Computed values

Formula, Space group, System, Theory, Result, measured
NaCu4S4, P-3m1, -, r2SCAN, length of lattice vector a 3.795 angstrom; length of lattice vector c 12.05 angstrom; crystal density 4.479 g/cm^3; nearest-neighbor distance averaged over all atoms 2.288 angstrom; mean interatomic distance between sulfur and its 4 nearest neighbouring atoms 2.251 angstrom, "a = 3.83, c = 12.07 Å"
copper iron selenide (CuFeSe2), #111, "Pt at the Cu position (6-fold site), site fraction 1/8", r2SCAN, length of lattice vector a 5.527 angstrom; length of lattice vector c 5.442 angstrom; avg. dopant–NN distance (6 neighbors) 2.576 angstrom; relative change in volume per atom -0.231 %, -